First-principles data

| formula | system | theory | electron work function [eV] |
|---|---|---|---|
| TaIr | slab cut parallel to the (101) plane, about 11 Å thick ({210} on the underlying cubic axes), with Co for the outermost Ir | mBEEF | 4.5 |